{"compound": "glassy InGaZnO4", "system": "Ga atom (bonded to 4 O; 3.07 Å from the defect) at an O vacancy holding one H (charge +1; as H on metal; the missing O was bonded to 1 In, 1 Ga and 2 Zn; nearest metals Ga at 2.0 Å, Zn at 2.2 Å, Zn at 2.4 Å, In at 3.0 Å and Ga at 3.1 Å)", "method": "LAK on r²SCAN geometries", "remark": "such values missed their lab check; a learned potential made the glass", "⁷¹Ga C_Q [MHz]": -14.4}